Computed values

monoclinic CaLaGaMoO₆ [Pc, monoclinic] was studied in the spin-polarised Bethe-Salpeter equation (on G0W0's levels from HSE06), where its energy of the lowest d-d exciton by the Bethe-Salpeter equation equals 0.25 eV.
trirutile Cr₂WO₆ was studied in the spin-polarised Bethe-Salpeter equation (on G0W0's levels from HSE06), where its energy of the lowest d-d exciton by the Bethe-Salpeter equation equals 1.70 eV.
NiWO4 [P2/c] was studied in the spin-polarised Bethe-Salpeter equation (on G0W0's levels from HSE06), where its energy of the lowest d-d exciton by the Bethe-Salpeter equation equals 0.79 eV.